Computed values

* ordered GeSe0.75S0.25 in P-1, C on the S site, an ordered alloy: r²SCAN+rVV10 Q_Bader(C), q = 0 -1.30 e, Q_Bader(C), q = -2 -1.52 e
* C_N in a stack of (010)-oriented m-HfO2 between (001)-oriented TiN electrodes with an O excess of 3.7 nm⁻², in the electrode's outer plane at interface 1, at a site bonded to 5 Ti, 9.4×10¹³ per cm²: HSE06 (remark: one site in one model) Bader charge on C -1.79 e
* C on O's site in a stack of orthorhombic Hf0.5Zr0.5O2 between W(001) electrodes with 6.0 more O per nm², in the electrode's outer plane at interface 1, at a site bonded to 1 W + 2 Zr, 7.5×10¹³ per cm²: LAK (remark: one site in one model; the defect moves or rebonds away from this site) Bader charge on C -1.57 e
* clean GaAs(111)A-(2×2) surface, neutral C atom on As's site, 1.66 nm² cell: r²SCAN+rVV10 (remark: a carrier lies partly on the slab's underside) Bader charge of the C atom (in the second atomic layer (a fourfold site)) -1.49 e, Bader charge of the C atom (in the second atomic layer (a threefold site)) -1.23 e, Bader charge of the C atom (in the fourth atomic layer) -1.43 e, Bader charge of the C atom (in the sixth atomic layer) -1.44 e